Simulation summary

Task: estimate the binary-encounter-Bethe (BEB) theory on G0W0 levels//ωB97X-D3(BJ) result for gaseous Cu(CO) (name: carbonylcopper) (remark: not checked against measurements).
Answer: σ_ion (total, electron impact, 8 eV) 0.304 Å², σ_ion (total, electron impact, 10 eV) 0.723 Å², σ_ion (total, electron impact, 12 eV) 1.29 Å², σ_ion (total, electron impact, 15 eV) 2.05 Å², σ_ion (total, electron impact, 20 eV) 3.30 Å² and σ_ion (total, electron impact, 30 eV) 5.21 Å²

Q: What does r²SCAN+rVV10 give for one He atom in amorphous As2Se3 (remark: not checked against measurements; a learned potential made the glass)?
A: The insertion energy at the most favorable site (from the gas phase, negative when bound, median across 5 cells) is 0.02 eV and the ZPE-corrected solution energy at the most stable site (relative to the free gas, negative if bound, median of 5 cells) is 0.05 eV.

Task: estimate the hybrid DFT (HSE06) result for O-site N near the a-Al2O3/a-InGaZn4O7 interface (6.4 Å into the amorphous InGaZn4O7 from interface 1, at a site bonded to 1 Ga + 1 In + 2 Zn, Fermi level at the VBM of amorphous InGaZn4O7, against N2 molecules and O2 molecules) (remark: one site in one model; a nearby site is lower; a lower state of another sort isn't counted; includes a wider rearrangement of the stack; not converged with the cell's size; not checked against measurements).
Answer: ΔE_f, charge state +5 -2.88 eV

Q: What does ωB97M-V/SMD//B3LYP-D4 give for INT3 of Ge-O bond cleavage in the Ge(OGeH3)2(OH)-OGeH3 cluster model of GeO2 by HF in aqueous solution (3 further explicit waters, etchant at 1 mol/L, associative path; at this point: adduct)?
A: The Wiberg bond order between the central Ge and the leaving O is 0.41, the IAO partial charge of the central Ge is 1.75 e, the IAO charge on the leaving O is -0.78 e and the Wiberg bond order of the new Ge–F bond is 0.49.